Simulation summary

Q: What does r2SCAN give for tetragonal CaCs2I2Cl2 (I4/mmm) (remark: doubtful: the cell and its end members may not have kept one structure)?
A: The excess enthalpy over a mechanical mixture of I4/mmm Cs2CaI4 and I4/mmm Cs2CaCl4 is 76.91 meV per atom.